Calculated properties

| Compound | Case | Functional | Remark | Result |
|---|---|---|---|---|
| CH3CH2CHC on the mixed aluminum/scandium-terminated Al3Sc (111) surface | - | rev-vdW-DF2 | - | Bader charge on the adsorbate (net) -1.46 e; adsorption-induced work function change at a coverage of one adsorbate per 1.16 nm² -0.41 eV; maximum harmonic vibrational wavenumber of the adsorbate 3012 1/cm |
| non-crystalline In–Ga–Zn oxide with [In]:[Ga]:[Zn] = 1:4:1 | Ga atom (bonded to 5 O; 2.67 Å from the defect) at interstitial H (charge -1; as a hydroxyl; nearest metals Ga at 2.4 Å, Ga at 2.5 Å, In at 2.6 Å, Ga at 2.7 Å and In at 2.9 Å) | r2SCAN | not checked against measurements; a learned potential made the glass; metals trap two of the electrons, and in HSE06 such forms are almost never as stable as charge +1; includes a lasting rearrangement of the glass; without the cell's charged background, about 0.2 eV higher per unit of positive charge; with the core hole its sign may differ | initial-state ΔBE(Ga 1s) vs. the Ga mean in the defect-free film 0.52 eV; initial-state Ga 1s core-level binding energy shift relative to the same atom in the defect-free structure 0.42 eV |
| an isolated pair of neutral O and Tc atoms | lowest electronic state found, relative to the separate atoms | scalar-relativistic CCSD(T) | not checked against measurements | interatomic potential at 0.7 Å 209.5 eV; interatomic potential at 0.8 Å 113.6 eV; interatomic potential at 0.9 Å 61.76 eV; interatomic potential at 1 Å 32.97 eV; interatomic potential at 1.1 Å 16.41 eV; interatomic potential at 1.2 Å 6.643 eV |
| bare C54-TiSi2(001) | reaction MoO2Cl2 → MoO2Cl* + Cl* at a full inhibitor layer of aniline (bound by aniline → C6H6N* + H*; 4.5 per nm²), 1.57 nm² cell, gas at 10 Pa | transition-state theory on rev-vdW-DF2//r2SCAN+rVV10 | not checked against measurements; from a constrained structure, not a true saddle; the slab has a lower form; the top may be a constrained point on the way into the layer; with estimated vibrations | Arrhenius activation energy E_a with the adsorbed state as initial state, T = 400 °C 0.97 eV; log10 of the rate constant from the adsorbed state in s⁻¹ at 400 °C 4.9; lg(r_f / s⁻¹) per site, reverse reaction excluded, T = 400 °C -6.0 |